LDA run on Hf4S2Se5Te (P3m1), neutral Se(S) defect (site 2 of 2), 48 atoms per supercell finished: average DOS within approximately ±0.4 eV of the Fermi level = 0.163 states/eV per atom
BEEF-vdW run on Ba4Zn2In (R-3m), (10-11) surface, 4.9 Å film finished: computed VBM–CBM gap = 0.00 eV
r²SCAN run on La2Au4ZnGa3 (C222), Zr(La) defect, 1/6 substitution finished: lattice parameter a = 6.254 Å, unit cell dimension b = 6.282 Å, cell length c = 10.38 Å, average of the 16 shortest interatomic distances from the doping site = 3.349 Å, relative change in volume per atom = -1.961 %
HSE run on AlB2N3, O(N) defect in a sheet, 8.33% O doping finished: computed maximum gap around the Fermi energy = 4.509 eV, computed energy gap between occupied and unoccupied states = 0.258 eV, net magnetic moment of the simulation cell (spin only) = 1 μB, maximum local spin moment = 0.028 μB
r²SCAN run on rock-salt YN (Fm-3m), Br substituting for N, 1 in 16 finished: lattice parameter a = 4.949 Å, average of the 6 shortest interatomic distances from the doping site = 2.690 Å, relative change in volume per atom = 3.314 %
HSE run on Ag2CuSnSe4 (I-4), (100) surface plane, 11.7 Å thick finished: computed VBM–CBM gap = 0.18 eV
GGA-PBEsol run on Cs2NaCoF6 (R-3m) finished: maximum local spin moment = 3.078 μB
r²SCAN run on YFe3Ni2 (P6/mmm), neutral Y-on-Fe antisite, 36-atom cell, from the pure elements finished: defect formation energy = 1.71 eV
r²SCAN run on Cd2Zn3Se2Te3 (Cm), (010) surface, 4.3 Å film finished: surface energy γ = 0.27 J/m²
PET-OMAD-S (machine-learned potential) run on BaCa4Zn (P4/mmm), (110) surface plane, 5.4 Å thick finished: surface energy γ = 0.40 J/m²
MACE-MPA-0 (machine-learned potential) run on Y8CuAu5Zn2 (I4/mmm) finished: volume per atom = 23.2 Å³/atom
GGA-PBEsol run on TiPd2Au4 (C2/m), (100) surface plane, 4.5 Å thick finished: workfunction = 5.07 eV